First-principles data

## InGaZnO4 in a low-density amorphous state at 5.24 g/cm³, O atom (bonded to 2 Ga and 1 Zn; 2.81 Å from the defect) at an O vacancy (charge 0; the missing O was bonded to 1 Ga and 2 Zn; nearest metals Zn at 1.4 Å, Zn at 1.6 Å, Ga at 1.6 Å, Zn at 3.5 Å and Ga at 3.6 Å)
r²SCAN results
remark: such values missed their lab check; a learned potential made the glass
C_Q(¹⁷O): 5.16 MHz
EFG tensor asymmetry: 0.56